compound  space group  method  remark  formation energy per atom [eV/atom]
V2MoO6  P42/mnm  hybrid DFT (HSE06)  doubtful: it includes the strain energy of another functional's geometry  -2.14
NbCu₂  I4/mmm  r²SCAN-L  doubtful: it includes the strain energy of another functional's geometry  0.07